Simulation summary

DFT-r2SCAN gives TiWP (space group P-62m) (remark: metallic, and in good metals electrons carry most of the heat) a Pugh ratio (K/G) of 1.91, a vl of 6.26 km s⁻¹, a transverse elastic wave velocity vt of 3.47 km s⁻¹, an average acoustic velocity of 3.87 km s⁻¹, a T_Debye of 475 K and a minimum lattice thermal conductivity κ_min of 1.2 W/mK. r²SCAN shifted to the HSE06 gap predicts that actinium zinc plutonium oxide (AcZnPuO6) (space group P312) has a long-wavelength limit of the optical refractive index n∞ of 2.21, a high-frequency dielectric constant of 4.87, a refractive index n (λ = 589 nm) of 2.36, a long-wavelength Δn of 0.063, a Δn(589 nm) of 0.095 and an Abbe number of 7.9. r²SCAN+U gives Sr2FeSbO6 (space group Fm-3m) a spacing between the uppermost valence band and the next one of like spin of 0.21 eV. DFT-r2SCAN gives zirconium nickel silicide (Zr2NiSi) (space group Amm2) an absorption cross section per unit volume of a small sphere in water from 400 to 700 nm of 18 μm²/μm³ and an absorption cross section per unit volume of a small sphere in water from 700 to 1350 nm of 4.8 μm²/μm³. DFT-r2SCAN gives BaTe3O7 (space group P21/c) a C44 of 18.0 GPa, a C55 of 19.7 GPa, a C66 of 18.1 GPa, a C15 of -6.9 GPa, a C25 of -4.6 GPa and a C35 of 4.0 GPa. DFT-r2SCAN predicts that the Dy-Hg compound DyHg (space group Pm-3m) has a Dy 5d projected DOS at the Fermi level (states/eV per Dy atom) of 1.08 and a Hg 5d projected DOS at the Fermi level (states/eV per Hg atom) of 0.036. r²SCAN+rVV10 gives C6O2F4 (space group P21/c) a C–O nearest-neighbor distance of 1.22 Å and a C–F nearest-neighbor distance of 1.32 Å. DFT-r2SCAN predicts that hafnium aluminum boride (Hf3AlB4) (space group Pmmm) has a Fermi-level density of states g(EF) in the presence of SOC of 0.26 per eV per atom and a cohesive energy including spin-orbit coupling of 6.65 eV per atom.